{"compound": "bare Mo(110)", "system": "surface Mo atom (bonded to 10 Mo, and to N of the adsorbate; 0.1 Å above the adsorbate-free surface's top heavy atom; one of 3 alike) beside adsorbed atomic N, coverage 0.89 per nm²", "method": "PBEsol ΔSCF on r²SCAN+rVV10 geometries", "core-level Mo 3d5/2 binding energy (from the Fermi level, calibrated to one measured line) [eV]": 227.91, "core-level Mo 3d5/2 binding-energy shift (relative to the substrate's own line) [eV]": 0.02}
{"compound": "non-crystalline Al2O3 with 7.2 surface OH groups per square nanometer", "system": "reaction Mo(CO)6 → Mo(CO)5* + CO at a full inhibitor layer of acetylacetone (enol) (bound by Hacac + OH* → C5H7O2* + H2O; 3.6 per nm²), less one molecule per cell,, supercell area of 1.11 nm²", "method": "HSE06-D3(BJ)//r²SCAN+rVV10", "remark": "not checked against measurements; one patch of a glass that a learned potential made; the slab has a lower form", "transition-state energy (relative to the separated reactants) [eV]": 1.29, "activation barrier (from the adsorbed state) [eV]": 1.83, "reaction energy (from the separated reactants to the adsorbed products) [eV]": 1.07, "reaction energy (from the separated reactants to the separated products) [eV]": 0.82}
{"compound": "hydrogen interstitial in melt-quenched amorphous InGaZnO4 (3 K/ps)", "method": "r2SCAN", "remark": "a learned potential made the glass; not checked against measurements; the RPA puts such levels lower in energy", "standard deviation over samples of the transition level (+1/-1, between each charge's most stable site, counting only the hydride at -1) [eV]": 0.10}
{"compound": "ZnO", "system": "copper-nitrogen pair (Cu_Zn–N_O), charge +2, spin 1, about Cs symmetry, nucleus: Zn with 3 O at 1.95 Å and 1 N at 2.13 Å, 2.13 Å from the atom with the most spin", "method": "r²SCAN on HSE06 geometries", "remark": "the isotropic part lacks core polarization", "isotropic ⁶⁷Zn hyperfine coupling a [MHz]": 8.02, "axial ⁶⁷Zn hyperfine coupling b (A∥ = a + 2b) [MHz]": 1.52}
{"compound": "short-circuited Ru(0001)/ZrO2(001)/Ru(0001) capacitor with a polar Pca2_1 film", "system": "t = 8 cation layers, hcp Ru strained to film, monodomain, abrupt interfaces, P = 0 for cubic fluorite", "method": "RPBE on r²SCAN+rVV10 geometries", "remark": "the same calculation in r2SCAN+rVV10 missed its lab check; the electrode is strained by up to 5.5%; includes any change in the interface's bonding", "change in the electron barrier on polarization switching (pointing away from the electrode minus toward it) [eV]": -0.18}
{"compound": "amorphous oxide with a metal composition of In:Ga:Zn = 1:3:2", "system": "O atom (bonded to 1 In, 1 Ga and 2 Zn at 1.84 to 2.62 Å), melt-quench model no. 5, without defects", "method": "LAK on r²SCAN geometries", "remark": "such values missed their lab check; a learned potential made the glass", "quadrupole coupling C_Q of ¹⁷O [MHz]": -2.59}
{"compound": "SiHClI2 → SiHClI + I (gas phase)", "method": "B2GP-PLYP-D3(BJ)//ωB97X-D3(BJ)", "remark": "not checked against measurements", "bond dissociation energy at 0 K [eV]": 3.03}
{"compound": "rutile TiO2", "system": "aluminum-vacancy pair (Al_Ti–Vac_O), charge +2, spin 1/2, about C1 symmetry, nucleus: O with 2 Ti at 1.86 to 2.12 Å and 1 Al at 1.89 Å, 2.58 Å from the atom with the most spin", "method": "r²SCAN on HSE06 geometries", "remark": "the sign means little, as η is near 1", "quadrupole coupling eQVzz/h of ¹⁷O [MHz]": -1.77}
{"compound": "gaseous AlF2I", "system": "name: difluoroiodoaluminium", "method": "ωB97X-D3(BJ)", "harmonic wavenumber (mode 1 of 6 in ascending order) [cm-1]": 149, "harmonic wavenumber (mode 2 of 6 in ascending order) [cm-1]": 199, "harmonic wavenumber (mode 3 of 6 in ascending order) [cm-1]": 244, "harmonic wavenumber (mode 4 of 6 in ascending order) [cm-1]": 377, "harmonic wavenumber (mode 5 of 6 in ascending order) [cm-1]": 808, "harmonic wavenumber (mode 6 of 6 in ascending order) [cm-1]": 937}
{"compound": "non-crystalline SiO2 with 4.1 surface OH groups per square nanometer", "system": "reaction O-H* + Ru(tmm)(CO)3 → O-Ru(CO)3(tmm·H)* (Ru(tmm)(CO)3 = tricarbonyl(trimethylenemethane)ruthenium) at a full inhibitor layer of acetic acid (bound by AcOH + OH* → C2H3O2* + H2O; 3.4 per nm²), 1.45 nm² slab cell, gas phase at 10 Pa", "method": "transition-state theory on HSE06-D3(BJ)//r²SCAN+rVV10", "remark": "not checked against measurements; an unconfirmed saddle; one patch of a glass that a learned potential made; the product can fall back, so it assumes a further step that takes 1 s; the slab has a lower form; with estimated vibrations", "log10 of the net rate per site in s⁻¹, ignoring competing reactions (150 °C)": -27.1, "log10 of the net rate per site in s⁻¹, ignoring competing reactions (250 °C)": -24.7, "log10 of the net rate per site in s⁻¹, ignoring competing reactions (350 °C)": -23.0}
{"compound": "Y-substituted wurtzite Ga0.75Sc0.25N (16.7% cation-site substitution)", "system": "unstressed single-domain crystal, disorder represented by a single Ga28Sc12Y8N48 quasirandom cell", "method": "r2SCAN", "remark": "the same calculation in r2SCAN+rVV10 missed its lab check", "piezoelectric constant d33 [pm/V]": 22.5, "piezoelectric constant d31 [pm/V]": -8.6, "piezoelectric constant d15 [pm/V]": -3.7, "piezoelectric constant d33,f of a clamped film (along c) [pm/V]": 11.65}
{"compound": "vapor-phase Si3H8 splitting into neutral Si2H5 and SiH3 fragments", "method": "B2GP-PLYP-D3(BJ)//ωB97X-D3(BJ)", "remark": "not checked against measurements", "bond dissociation energy at 0 K [eV]": 3.16}
{"compound": "lone palladium adatom on suspended monolayer 1H-WSe2 with one W and three of its coordinating Se atoms missing, cut from the upper surface", "system": "activated state for permeation through the membrane", "method": "r²SCAN+rVV10", "height above the sheet's mid-plane [Å]": -1.32, "Bader charge of Pd [e]": -0.07, "Hirshfeld moment of Pd [μB]": 0.00, "net spin moment [μB]": 0, "shortest Pd-Se distance [Å]": 2.40, "shortest Pd-W distance [Å]": 2.64}
{"compound": "dissociation of adsorbed CF4 into adsorbed CF3 and F on Cu(111)", "method": "RPBE//rev-vdW-DF2", "remark": "not checked against measurements", "reaction energy (each species adsorbed separately) [eV]": 0.73}
{"compound": "amorphous SiBCN with 8 at.% H (Si28B24N54C8H10 model)", "system": "reaction B-N + NH3 → B-NH2 + H-N of one molecule with one B-N bond, for one 1.45 Å bond taken as typical, between an attacked B with 2 N and 1 C nearest neighbours and a leaving N with 1 B and 2 Si at 104° and 116° to the bond", "method": "r²SCAN+rVV10", "remark": "the glass is a bond-switching model; this glass's gap and easiest reactions may be those of defects; the attacked bond doesn't fully break", "calculated gap of the cell at Γ (at the transition state) [eV]": 2.64, "calculated gap of the cell at Γ (in the product) [eV]": 2.71}
{"compound": "amorphous oxide with a metal composition of In:Ga:Zn = 1:1:2", "system": "In atom (neighbours O at 2.09, 2.12, 2.14 and 2.20 Å; H at 1.85 Å; nearest metal Zn at 2.97 Å; 1.85 Å from the defect) at an O vacancy holding one H (charge +1; as H on metal; the missing O was bonded to 1 In, 1 Ga and 2 Zn; nearest metals Zn at 1.6 Å, In at 2.0 Å, Ga at 2.5 Å, Zn at 3.1 Å and Zn at 3.3 Å)", "method": "r2SCAN", "remark": "not checked against measurements; a learned potential made the glass; includes a lasting rearrangement of the glass; without the cell's charged background, about 0.2 eV higher per unit of positive charge; with the core hole its sign may differ", "initial-state In 1s binding-energy shift (relative to its element's mean in the defect-free film) [eV]": 0.12, "initial-state In 1s binding-energy shift (relative to the same atom without the defect) [eV]": 0.20}